Simulation summary

- trigonal Fe2Ni in #164: WC density of states within about 0.2 eV of the Fermi level 0.917 states/eV per atom, mean Fermi velocity 3.149 10⁵ m/s, spin polarisation near the Fermi level -57.97 %, largest spin moment on one atom 2.522 μB, energy relative to the I4/mmm structure 65.30 meV/atom
- ZrSn3S8, sheet, +2.4% biaxial strain in its plane: PBEsol calculated smallest direct gap 1.057 eV
- hexagonal AgBGe in #194: LDA density of states within about 0.2 eV of the Fermi level 0.152 states/eV per atom
- orthorhombic Co2NiCu in #25, biaxial ε∥ = -1.2%, (001) plane: r²SCAN net moment 1.06 μB/atom